Crystal; System; Theory; Remark; Reaction barrier with respect to the adsorbed initial state [eV]; ETS relative to the separated reactants [eV]; Reverse activation energy relative to the adsorbed products [eV]
α-cristobalite SiO2(101) surface with 4.9 single silanol groups/nm²; "reaction Ga-O-H* + InMe3 → Ga-O-InMe2* + CH4 (next cycle's ligand exchange; following O-H* + GaMe3 → O-GaMe2* + CH4 and then O-GaMe2* + H2O → O-GaMe(OH)* + CH4 and then O-GaMe(OH)* + H2O → O-Ga(OH)2* + CH4; the grafted Ga is bonded to one O and one OH of the surface), cell area 1.63 nm²"; RPBE//r²SCAN+rVV10; "r2SCAN+rVV10 missed its lab check on barriers; the reference surface relaxed to a lower form; the starting fragment isn't quite the equation's"; 0.49; 0.32; 1.04